| crystal | symmetry | system | functional | remark | result |
|---|---|---|---|---|---|
| freestanding (101)-oriented rutile SnO2 (P42/mnm) film 6 cation layers thick | - | with 1 HF taken up on each face per 27 Å² cell | r²SCAN+rVV10 | the same calculation in HSE06 missed its lab check; sensitive to the arrangement of H; the k-mesh can miss a band edge | IE from the bulk valence band edge (two-face mean) 8.40 eV |
| SiF4 adsorbed on fluorinated wurtzite ZnO(10-10), with 11.9 F per nm² | - | coverage 0.75 per nm², intact | r²SCAN+rVV10 | distant slab atoms move, so it may depend on the cell's size; the surface is metastable, as it has a lower form; a bond of the surface opens | minimum F-Zn distance between adsorbate F and surface Zn 2.12 angstrom; minimum Si-O distance between adsorbate Si and surface O 1.66 angstrom; largest-magnitude change in Si-F bond length on adsorption (signed) 0.196 angstrom |
| gaseous SnCl3(NH2)⁻ | - | doublet, anion of: amidotrichlorotin | ωB97X-D3(BJ) | - | zero-point vibrational energy (ZPVE) 0.767 eV; smallest harmonic wavenumber 56 1/cm; highest harmonic frequency ω_max 3638 1/cm |
| gas-phase reaction SiCl(CH3)3 → SiCl(CH3)2 + CH3 | - | - | r²SCAN+rVV10//PBE0-D3(BJ) | not checked against measurements | ΔHr(T = 298 K) 360.0 kJ/mol |
| isolated Ca⁰–Cr⁰ atom pair | - | lowest electronic state found | scalar-relativistic r²SCAN | - | relative energy E_rel of the second-lowest vs. the lowest electronic configuration found at 1.5 Å 0.27 eV; relative energy E_rel of the second-lowest vs. the lowest electronic configuration found at 1.6 Å 0.14 eV; relative energy E_rel of the second-lowest vs. the lowest electronic configuration found at 1.8 Å 0.65 eV; relative energy E_rel of the second-lowest vs. the lowest electronic configuration found at 2 Å 0.37 eV; relative energy E_rel of the second-lowest vs. the lowest electronic configuration found at 2.2 Å 0.07 eV; relative energy E_rel of the second-lowest vs. the lowest electronic configuration found at 2.4 Å 0.43 eV |
| h-boron nitride | P63/mmc, no. 194 | Co interstitial (Co(i)) | DFT-HSE06 | a lower state may be missing; this method missed its lab check on levels | emission linewidth at 300 K for hole capture by the 0 charge state 0.71 eV |
| iridium (Ir) | Fm-3m, no. 225 | P interstitial (P(i)), most stable site, P next to 6 Ir | DFT-r2SCAN | - | Bader charge on P 0.82 e; V_Bader(P) 7.7 Å^3 |
| MeCHO adsorbed on diamond(100)-(2×1), with one H on each dimer atom | - | coverage 0.99 per nm², intact | HSE06-D3//r²SCAN+rVV10 | not checked against measurements | E_ads (negative for stable adsorption) -0.24 eV |